Calculated properties

- Cd4HgZnSe6 (P3m1): HSE computed widest gap near the Fermi level 1.043 eV, computed gap between filled and empty levels 1.043 eV